formula  space group  functional  result
CuPbSb  P213  hybrid DFT (HSE06)  electronic DOS in a window of about ±0.4 eV centered on the Fermi energy 0.414 states/eV per atom; elastic stiffness coefficient c$_{11}$ 47.07 GPa; elastic stiffness coefficient c$_{12}$ 40.22 GPa; elastic stiffness coefficient c$_{44}$ -5.45 GPa; maximum phonon frequency at Γ (simulation cell) 179.0 1/cm
orthorhombic KNaRb$_{2}$H$_{4}$  Cmmm, no. 65  r2SCAN+D3(BJ)-ATM+SOC  atomic volume 22.5 Å³ per atom